crystal  case  functional  remark  soft-mode frequency along a [cm-1]  soft-mode frequency along b [cm-1]  soft-mode frequency along c [cm-1]  soft-mode share of the ionic permittivity along a  soft-mode share of the ionic permittivity along b  soft-mode share of the ionic permittivity along c
rutile-type TiO2  (110) film at +2% biaxial strain, space group Ima2, the ideal rutile cell's axes a ≤ b  DFT (PBEsol)  the same calculation in r2SCAN+rVV10 missed its lab check; functionals disagree on how polar it is; the cell is polar, so this may be a frozen ferroelectric's response; r2SCAN+rVV10 missed a lab check of how strain shifts anatase's soft mode; undoped rutile TiO2 comes out much too soft  80  80  56  0.38  0.38  0.62